We ran HISS on H interstitial defect in a low-density amorphous InGaZnO4 network (4.75 g cm⁻³) (remark: a learned potential made the glass; not checked against measurements; in r2SCAN it would probably ionise first at some sites) and found that its standard deviation among sites of the lowest barrier to a single H jump between cations, q = -1 is 0.38 eV.